t-HfO2 (112) slab in vacuum (P42/nmc, 8 cation layers), (a, b, c) = (3.6, 3.6, 5.2) Å for indexing, 2:1 F-for-O exchange on both faces, 3 O replaced per face per 36 Å² cell / r2SCAN+rVV10 (remark: not checked against measurements; the film left that phase as it relaxed, and what it became depends on the search) / mean bond length of F bound to 3 cations (inside the film) 2.28 Å / mean Bader charge of F bound to 3 cations (inside the film) -0.80 e